Computed values

1. B2 C1 Co2 La1 in I4/mmm, tetragonal: r2SCAN spectral width of the indefinite-permittivity range 0.02 eV, ⟨ε2^inter⟩ (800–2500 nm) 29
2. SrAg3In in Cm: r2SCAN spectral width of the indefinite-permittivity range 0.00 eV, ⟨ε2^inter⟩ (800–2500 nm) 44